MgZrIn in P4/nmm
functional: LDA
formation energy: -0.17 eV/atom

TiTa2Mo4 in C2/m
functional: WC
remark: doubtful: it includes the strain energy of another functional's geometry
formation energy: -0.11 eV/atom

K2PdS2 in Pbam
functional: GGA-PBEsol
formation energy: -0.92 eV/atom

Hf2ZrSnS8 in P1
functional: rev-vdW-DF2
formation energy: -1.37 eV/atom

In2Al5P6As in R3m
functional: LDA
remark: doubtful: it includes the strain energy of another functional's geometry
formation energy: -0.46 eV/atom

WTa2Mo2C5 in R3m
functional: LAK
remark: doubtful: it includes the strain energy of another functional's geometry
formation energy: -0.11 eV/atom

Ni2Ag6In in Immm
functional: HSE
formation energy: 0.14 eV/atom

Ta2IrAl3 in P63/mmc
functional: PET-MAD-S 1.6 (machine-learned potential)
formation energy: -0.64 eV/atom

Cd2Al2Te4Se in P-3m1
functional: PBEsol+D3(BJ)
remark: doubtful: it includes the strain energy of another functional's geometry
formation energy: -0.26 eV/atom

LaIrH6 in R-3m
functional: r²SCAN
formation energy: -0.61 eV/atom

NaHgF3 in R3c
functional: PET-MAD-S 1.6 (machine-learned potential)
formation energy: -2.15 eV/atom

Ti6Al2O in Fm-3m
functional: HSE
formation energy: -0.90 eV/atom

SbGaO2S in P4mm
functional: MS1
formation energy: -1.16 eV/atom

HfZrIrCo in F-43m
functional: MACE-MPA-0 (machine-learned potential)
remark: not the ground state
formation energy: -0.62 eV/atom

Cs2TlPO4 in Imm2
functional: HSE
formation energy: -2.02 eV/atom

YTlSe2 in R-3m
functional: GGA-PBEsol
formation energy: -1.37 eV/atom

high-pressure orthorhombic FeP4
functional: HSE
formation energy: -0.26 eV/atom

Sc4ZrAu in P4/mmm
functional: MS1
remark: doubtful: it includes the strain energy of another functional's geometry
formation energy: -0.28 eV/atom

In5AlP5Sb in P3m1
functional: TM
remark: doubtful: it includes the strain energy of another functional's geometry
formation energy: -0.14 eV/atom

Nb4CrOsB4 in P4/m
functional: r²SCAN
formation energy: -0.66 eV/atom

VMoSi in Pnma
functional: r²SCAN
formation energy: -0.32 eV/atom

Cd3Be5Te8 in R3m
functional: r²SCAN
formation energy: -0.42 eV/atom

Ge3S5Te in P3m1
functional: HSE06+D3(BJ)
remark: doubtful: it includes the strain energy of another functional's geometry
formation energy: -0.27 eV/atom

Ca3PbSe4 in Imma
functional: revTPSS
remark: doubtful: it includes the strain energy of another functional's geometry
formation energy: -1.75 eV/atom